{"compound": "gas-phase reaction As(OtBu)3 → As(OH)(OtBu)2 + Me2C=CH2", "method": "transition-state theory on ωB97M(2)//PBE0-D3(BJ)", "remark": "not checked against measurements", "log10 k∞ (s⁻¹) at 200 °C": -10.4, "log10 k∞ (s⁻¹) at 300 °C": -6.1, "log10 k∞ (s⁻¹) at 400 °C": -3.1}
{"compound": "gas-phase reaction V(NEt2)4 → VH(NEt2)3 + EtN=CHMe", "method": "transition-state theory on PBE0-D3(BJ)", "remark": "not checked against measurements", "log10 k∞ (s⁻¹) at 200 °C": -10.5, "log10 k∞ (s⁻¹) at 300 °C": -6.4, "log10 k∞ (s⁻¹) at 400 °C": -3.5}